Calculated properties

compound & system & functional & remark & q for E$_{VBM}$ ≤ E$_{F}$ ≤ E$_{CBM}$ in a-In$_{3}$GaZn$_{2}$O$_{8}$ [e] \\
\hline
complex of one oxygen vacancy and 2 fluorine atoms near the a-Al$_{2}$O$_{3}$/a-In$_{3}$GaZn$_{2}$O$_{8}$ interface & 5.2 Å from interface 1 on the amorphous Al$_{2}$O$_{3}$ side & HSE06 & one site in one model; shallow levels aren't counted & 0.00 \\
an O vacancy with added F near the interface of amorphous HfO2 on amorphous In3GaZn2O8 & 0.1 Å into the amorphous HfO2 from interface 1 & HSE06 & one site in one model; shallow levels aren't counted & 1 \\